Computed values

We ran a learned potential, on slabs that it relaxed and DFT didn't on ScZr2Pt2 [I4/mmm] and found that its mean surface energy γ of the equilibrium morphology (slabs relaxed by ML force field, not by DFT) is 1.87 J/m^2, its area fraction of the dominant facet family in the Wulff shape (MLIP-relaxed slabs, no DFT relaxation) is 56 %, its equilibrium crystal shape (ECS) flatness (slabs relaxed by ML potential, not DFT) is 1.08, its elongation of the Wulff polyhedron based on surface slabs relaxed by a machine-learned force field instead of DFT is 1 and its equilibrium morphology sphericity (slabs optimised by ML potential, not by DFT) is 0.94.
We ran a learned potential, on slabs that it relaxed and DFT didn't on tetragonal germanium dioxide [I4/m] and found that its mean surface energy γ of the equilibrium morphology (slabs relaxed by ML force field, not by DFT) is 1.04 J/m^2, its area fraction of the dominant facet family in the Wulff shape (MLIP-relaxed slabs, no DFT relaxation) is 72 %, its equilibrium crystal shape (ECS) flatness (slabs relaxed by ML potential, not DFT) is 1, its elongation of the Wulff polyhedron based on surface slabs relaxed by a machine-learned force field instead of DFT is 1.91 and its equilibrium morphology sphericity (slabs optimised by ML potential, not by DFT) is 0.83.
When monoclinic KSnSiP2 [C2/m] is calculated with a learned potential, on slabs that it relaxed and DFT didn't, the mean surface energy γ of the equilibrium morphology (slabs relaxed by ML force field, not by DFT) is 0.36 J/m^2, the area fraction of the dominant facet family in the Wulff shape (MLIP-relaxed slabs, no DFT relaxation) is 38 %, the equilibrium crystal shape (ECS) flatness (slabs relaxed by ML potential, not DFT) is 1.32, the elongation of the Wulff polyhedron based on surface slabs relaxed by a machine-learned force field instead of DFT is 1.79 and the equilibrium morphology sphericity (slabs optimised by ML potential, not by DFT) is 0.84.
We ran a learned potential, on slabs that it relaxed and DFT didn't on Ca3MoO6 [R-3] and found that its mean surface energy γ of the equilibrium morphology (slabs relaxed by ML force field, not by DFT) is 1.08 J/m^2, its area fraction of the dominant facet family in the Wulff shape (MLIP-relaxed slabs, no DFT relaxation) is 38 %, its equilibrium crystal shape (ECS) flatness (slabs relaxed by ML potential, not DFT) is 1, its elongation of the Wulff polyhedron based on surface slabs relaxed by a machine-learned force field instead of DFT is 1.01 and its equilibrium morphology sphericity (slabs optimised by ML potential, not by DFT) is 0.95.
We ran a learned potential, on slabs that it relaxed and DFT didn't on BaHf6Ta2Sb4S24 [P-31m] and found that its mean surface energy γ of the equilibrium morphology (slabs relaxed by ML force field, not by DFT) is 0.29 J/m^2, its area fraction of the dominant facet family in the Wulff shape (MLIP-relaxed slabs, no DFT relaxation) is 41 %, its equilibrium crystal shape (ECS) flatness (slabs relaxed by ML potential, not DFT) is 2.96, its elongation of the Wulff polyhedron based on surface slabs relaxed by a machine-learned force field instead of DFT is 1 and its equilibrium morphology sphericity (slabs optimised by ML potential, not by DFT) is 0.74.
When titanium dioxide-II is calculated with a learned potential, on slabs that it relaxed and DFT didn't, the mean surface energy γ of the equilibrium morphology (slabs relaxed by ML force field, not by DFT) is 1.32 J/m^2, the area fraction of the dominant facet family in the Wulff shape (MLIP-relaxed slabs, no DFT relaxation) is 50 %, the equilibrium crystal shape (ECS) flatness (slabs relaxed by ML potential, not DFT) is 1.07, the elongation of the Wulff polyhedron based on surface slabs relaxed by a machine-learned force field instead of DFT is 1.07 and the equilibrium morphology sphericity (slabs optimised by ML potential, not by DFT) is 0.95.
When tetragonal CoFe4Te4 [I4] is calculated with a learned potential, on slabs that it relaxed and DFT didn't, the mean surface energy γ of the equilibrium morphology (slabs relaxed by ML force field, not by DFT) is 0.46 J/m^2, the area fraction of the dominant facet family in the Wulff shape (MLIP-relaxed slabs, no DFT relaxation) is 36 %, the equilibrium crystal shape (ECS) flatness (slabs relaxed by ML potential, not DFT) is 1, the elongation of the Wulff polyhedron based on surface slabs relaxed by a machine-learned force field instead of DFT is 2.4 and the equilibrium morphology sphericity (slabs optimised by ML potential, not by DFT) is 0.81.
When hexagonal ErCu2Al3 [P6/mmm] is calculated with a learned potential, on slabs that it relaxed and DFT didn't, the mean surface energy γ of the equilibrium morphology (slabs relaxed by ML force field, not by DFT) is 1.59 J/m^2, the area fraction of the dominant facet family in the Wulff shape (MLIP-relaxed slabs, no DFT relaxation) is 31 %, the equilibrium crystal shape (ECS) flatness (slabs relaxed by ML potential, not DFT) is 1, the elongation of the Wulff polyhedron based on surface slabs relaxed by a machine-learned force field instead of DFT is 1.15 and the equilibrium morphology sphericity (slabs optimised by ML potential, not by DFT) is 0.97.
We ran a learned potential, on slabs that it relaxed and DFT didn't on bcc iron [Im-3m] and found that its mean surface energy γ of the equilibrium morphology (slabs relaxed by ML force field, not by DFT) is 2.81 J/m^2, its area fraction of the dominant facet family in the Wulff shape (MLIP-relaxed slabs, no DFT relaxation) is 35 %, its equilibrium crystal shape (ECS) flatness (slabs relaxed by ML potential, not DFT) is 1, its elongation of the Wulff polyhedron based on surface slabs relaxed by a machine-learned force field instead of DFT is 1 and its equilibrium morphology sphericity (slabs optimised by ML potential, not by DFT) is 0.98.
When cubic Ti6IrSi [Pm-3] is calculated with a learned potential, on slabs that it relaxed and DFT didn't, the mean surface energy γ of the equilibrium morphology (slabs relaxed by ML force field, not by DFT) is 2.31 J/m^2, the area fraction of the dominant facet family in the Wulff shape (MLIP-relaxed slabs, no DFT relaxation) is 51 %, the equilibrium crystal shape (ECS) flatness (slabs relaxed by ML potential, not DFT) is 1, the elongation of the Wulff polyhedron based on surface slabs relaxed by a machine-learned force field instead of DFT is 1 and the equilibrium morphology sphericity (slabs optimised by ML potential, not by DFT) is 0.98.
We ran a learned potential, on slabs that it relaxed and DFT didn't on tetragonal Li7Ho2Ir4B6 [P4/mbm] (face: (0 0 1)) and found that its mean surface energy γ of the equilibrium morphology (slabs relaxed by ML force field, not by DFT) is 1.18 J/m^2, its area fraction of the dominant facet family in the Wulff shape (MLIP-relaxed slabs, no DFT relaxation) is 35 %, its equilibrium crystal shape (ECS) flatness (slabs relaxed by ML potential, not DFT) is 1, its elongation of the Wulff polyhedron based on surface slabs relaxed by a machine-learned force field instead of DFT is 1.09, its equilibrium morphology sphericity (slabs optimised by ML potential, not by DFT) is 0.94 and its A({001})/A_total in the Wulff construction (slabs relaxed by MLIP only, not DFT) is 0.00 %.
We ran a learned potential, on slabs that it relaxed and DFT didn't on tetragonal ZrFe4Al8 [I4/mmm] (face: (0 0 1)) and found that its mean surface energy γ of the equilibrium morphology (slabs relaxed by ML force field, not by DFT) is 2.07 J/m^2, its area fraction of the dominant facet family in the Wulff shape (MLIP-relaxed slabs, no DFT relaxation) is 30 %, its equilibrium crystal shape (ECS) flatness (slabs relaxed by ML potential, not DFT) is 1, its elongation of the Wulff polyhedron based on surface slabs relaxed by a machine-learned force field instead of DFT is 1, its equilibrium morphology sphericity (slabs optimised by ML potential, not by DFT) is 0.96 and its A({001})/A_total in the Wulff construction (slabs relaxed by MLIP only, not DFT) is 2 %.
When cubic NaZn3GaSe5 [P213] is calculated with a learned potential, on slabs that it relaxed and DFT didn't, the mean surface energy γ of the equilibrium morphology (slabs relaxed by ML force field, not by DFT) is 0.41 J/m^2, the area fraction of the dominant facet family in the Wulff shape (MLIP-relaxed slabs, no DFT relaxation) is 100 %, the equilibrium crystal shape (ECS) flatness (slabs relaxed by ML potential, not DFT) is 1, the elongation of the Wulff polyhedron based on surface slabs relaxed by a machine-learned force field instead of DFT is 1 and the equilibrium morphology sphericity (slabs optimised by ML potential, not by DFT) is 0.90.
When tetragonal Hg11Te12 [P-42m] is calculated with a learned potential, on slabs that it relaxed and DFT didn't, the mean surface energy γ of the equilibrium morphology (slabs relaxed by ML force field, not by DFT) is 0.19 J/m^2, the area fraction of the dominant facet family in the Wulff shape (MLIP-relaxed slabs, no DFT relaxation) is 53 %, the equilibrium crystal shape (ECS) flatness (slabs relaxed by ML potential, not DFT) is 2.3, the elongation of the Wulff polyhedron based on surface slabs relaxed by a machine-learned force field instead of DFT is 1 and the equilibrium morphology sphericity (slabs optimised by ML potential, not by DFT) is 0.81.
When cubic BaLaPt4 [F-43m] (face: (1 0 0)) is calculated with a learned potential, on slabs that it relaxed and DFT didn't, the mean surface energy γ of the equilibrium morphology (slabs relaxed by ML force field, not by DFT) is 1.44 J/m^2, the area fraction of the dominant facet family in the Wulff shape (MLIP-relaxed slabs, no DFT relaxation) is 33 %, the equilibrium crystal shape (ECS) flatness (slabs relaxed by ML potential, not DFT) is 1, the elongation of the Wulff polyhedron based on surface slabs relaxed by a machine-learned force field instead of DFT is 1, the equilibrium morphology sphericity (slabs optimised by ML potential, not by DFT) is 0.98 and the A({100})/A_total in the Wulff construction (slabs relaxed by MLIP only, not DFT) is 20 %.